First-principles data

compound	symmetry	case	functional	remark	result
InN (indium(III) nitride)	F4̄3m, #216	under biaxial strain of -2.4% in the (001) plane	DFT-LDA	-	E_strain 8.229 meV atom⁻¹; mean biaxial stress (tension positive) -3.685 GPa
anatase (titania)	-	under biaxial strain of -1% in the (100) plane	r2SCAN meta-GGA	-	E_strain 2.549 meV atom⁻¹; mean biaxial stress (tension positive) -3.403 GPa
cadmium zinc indium oxide CdZn₂In₂O₆	R3m, #160	under biaxial strain of +3% in the (112̄0) plane, other dimensions fixed	HSE06 hybrid DFT	doubtful: two programs disagree under PBEsol	E_strain 21.82 meV atom⁻¹
Pb4 S4 Se1 Sn1	R3̄m, #166	under biaxial strain of +1% in the (0001) plane	r2SCAN meta-GGA	-	E_strain 1.348 meV atom⁻¹; mean biaxial stress (tension positive) 0.800 GPa